Simulation summary

Formula & Symmetry & Case & Theory & Remark & Result \\
\hline
a (111) superlattice of rock-salt MgO and ZnO & - & 3 and 1 cation planes in turn, stress-free, space group R-3m, pseudocubic axes a ≤ b ≤ c, single domain at 0 K and fixed strain & PBEsol & not checked against measurements; r2SCAN+rVV10 misses the rise in permittivity seen in real (Be,Mg)O films & orientationally averaged static dielectric constant 13.1; static permittivity ε⊥ perpendicular to the layers 12.0; static κ along the a axis 13.1; static dielectric constant along b 13.1; static relative permittivity along the c axis 13.1 \\
hafnon (hafnium silicate) & - & silicon-site silver (Ag_Si) & r2SCAN & - & distance between Ag and its nearest neighbor O in the +1 charge state 1.89 Å; off-centre displacement of the Ag atom at charge +1 1.03 Å; distance between Ag and its nearest neighbor O in the 0 charge state 1.88 Å; off-centre displacement of the Ag atom at charge 0 0.48 Å; distance between Ag and its nearest neighbor O in the -1 charge state 1.88 Å; off-centre displacement of the Ag atom at charge -1 0.61 Å \\
the gas-phase dissociative ionization e⁻ + NbCl5(NHMe2) → NbCl5 + HNMe2⁺ + 2 e⁻ & - & - & B2GP-PLYP-D3(BJ)//ωB97X-D3(BJ) & not checked against measurements & thermochemical threshold Eth(0 K) 9.46 eV \\
pristine (111) facet of Ni & - & ordered monolayer of the thiol C12H10S (R-SH → RS* + ½ H2, R = biphenyl-4-yl), 3.85 molecules per square nanometre, with 2 in the computational cell & rev-vdW-DF2 & this kind of calculation missed its lab check & ML thickness (top atom of uncoated substrate to top atom of film, leaving out H) 8.7 Å \\
surface reaction Ir(hfac)(CO)2* -> Ir(hfac)(CO)* + CO* over the (211) facet of Ir precovered with 2.2 B per nm² & - & 1.82 nm² cell, hfac: hexafluoroacetylacetonate & optB88-vdW//rev-vdW-DF2 & the same calculation in rev-vdW-DF2 missed its lab check on clean surfaces' barriers; it binds differently on the clean surface & difference in gas-referenced transition-state energy between the covered and clean surfaces (covered − clean) 0.93 eV \\
2H-stacked WSe2 (P63/mmc) in which antimony substitutes for 1% of the selenium atoms (impurity density 3.2×10²⁰ cm⁻³) & - & layered bulk, neutral dopants in a periodic supercell, undoped r2SCAN+rVV10 lattice parameters, without SOC & r2SCAN on r2SCAN+rVV10 geometries & the same calculation in HSE06 missed its lab check & theoretical energy gap change of the dopant-free host with an equal number of holes in a homogeneous neutralizing background 0.005 eV \\
aqueous cleavage of the Si-Sb bond of SiH2(OH)-SbH2 (a cluster model of antimony-doped silicon) by F⁻ with NH4⁺ & - & microsolvated by 3 additional H2O, c(preassociated etchant) = 1 mol/L, associative path & ωB97M-V/SMD//B3LYP-D4 & this method missed its lab check; the vibrations don't confirm a saddle & in vacuo electronic energy contribution to the free energy of activation at 25 °C -36.4 kJ mol⁻¹; implicit solvation term in ΔG‡ (25 °C) 16.9 kJ mol⁻¹; ΔZPE‡ at 25 °C 7.3 kJ mol⁻¹; thermal enthalpy correction to ΔG‡ (excluding ZPE) at 25 °C 0.0 kJ mol⁻¹; entropic contribution (−TΔS‡) to the Gibbs free energy of activation at 25 °C 52.5 kJ mol⁻¹ \\
beta-silicon nitride & - & silicon-site rhenium (Re_Si), charge +2, spin 1/2, about Cs symmetry, nucleus: Si with 4 N at 1.71 to 1.77 Å, 3.05 Å from the atom with the most spin & r2SCAN on HSE06 geometries & the isotropic part lacks core polarization & ²⁹Si a_iso -38.9 MHz; ²⁹Si anisotropic hyperfine parameter b (with A∥ = a + 2b) -2.89 MHz \\
MoC & P-6m2 & Os migration by the vacancy mechanism, on C's site, paired with a vacancy of C & r2SCAN & this method missed its lab check & Q at fixed vacancy concentration 1.95 eV \\
ordered Hf0.5Zr0.5O2 & Cmmm & hafnium-site cobalt (Co_Hf) & DD-RSH-CAM & - & distance between Co and its nearest neighbor O in the +3 charge state 1.79 Å; off-centre displacement of the Co atom at charge +3 0.55 Å; distance between Co and its nearest neighbor O in the +1 charge state 1.97 Å; off-centre displacement of the Co atom at charge +1 0.00 Å; distance between Co and its nearest neighbor O in the 0 charge state 1.99 Å; off-centre displacement of the Co atom at charge 0 0.11 Å \\
titanium aluminide & P4/mmm & freestanding 2.95 nm thick membrane with (110) surface orientation, made, hkl of the four-atom cell, 21 atomic planes, Al/Al terminations, at 300 K, transport direction [001] & RPBE on rescaled r2SCAN geometries & not checked against measurements; functionals differ widely on its moments & ballistic conductance per unit width for a Fermi level shift of -0.2 eV 24.8 G₀/nm; ballistic conductance per unit width for a Fermi level shift of -0.1 eV 24.7 G₀/nm; ballistic conductance per unit width for a Fermi level shift of +0.1 eV 25.3 G₀/nm; ballistic conductance per unit width for a Fermi level shift of +0.2 eV 25.5 G₀/nm \\
Ga_As substitutional defect near the Al2O3/In0.5Ga0.5As(110) interface & - & distance into In0.5Ga0.5As from interface 1 of 3.1 Å, interface 1 being the upper (110) face of In0.5Ga0.5As against Al2O3, neighbours 2 Ga + 2 In & HSE06 & one site in one model & net spin moment of the cell at charge 0 0.00 μ_B; d_min of the Ga atom (bond to Ga, q = 0) 2.381 Å; IAO charge on the gallium atom (q = 0) -0.35 e \\
boron nitride & F-43m & boron-site magnesium (Mg_B), charge 0, spin 1/2, about C3v symmetry, nucleus: N with 3 B at 1.53 Å and 1 Mg at 1.87 Å, with the most spin & DD-PBE0 on HSE06 geometries & - & isotropic ¹⁴N hfcc 20.0 MHz; axial part b of the ¹⁴N hyperfine interaction (A∥ = a_iso + 2b) 24.0 MHz; ¹⁴N NQCC 0.95 MHz; site spin magnetisation (Voronoi-cell integration) 0.420 electrons \\
biaxially strained (+3.0%) clean Si(001)-(2×1) & - & reaction Bi (adatom) + Si (top layer) → Bi (top layer) + Si (adatom) (incorporation of an adatom), slab model with a 2.51 nm² lateral cell & rev-vdW-DF2//r2SCAN+rVV10 & not checked against measurements; a bare dimer is flat rather than buckled in some state; on this stretched face a flat dimer may be lower & energy of incorporation, negative when favorable -0.12 eV \\
amorphous oxide with a metal composition of In:Ga:Zn = 2:3:1 & - & O atom (bonded to 3 In and 1 Zn; 3.38 Å from the defect) at an O vacancy (charge +2; the missing O was bonded to 3 In; nearest metals In at 2.2 Å, In at 2.4 Å, In at 2.7 Å, Ga at 2.8 Å and Zn at 3.3 Å) & LAK on r2SCAN geometries & such values missed their lab check; a learned potential made the glass & electric quadrupole coupling constant C_Q of the O-17 nucleus -2.02 MHz \\
α-cristobalite SiO2(101) with 4.9 single silanols per nm² & - & reaction Ge-O-H* + SiH3(NiPr2) → Ge-O-SiH3* + HNiPr2 (next cycle's ligand exchange; following O-H* + GeCl4 → O-GeCl3* + HCl and then O-GeCl3* + H2O → O-GeCl2(OH)* + HCl and then O-GeCl2(OH)* + H2O → O-GeCl(OH)2* + HCl and then O-GeCl(OH)2* + H2O → O-Ge(OH)3* + HCl; the grafted Ge is bonded to one O of the surface), 1.63 nm² cell & r2SCAN+rVV10 & - & zero-point energy correction to the adsorption energy before reaction -0.03 eV; ΔZPVE from isolated reactants to isolated products 0.02 eV \\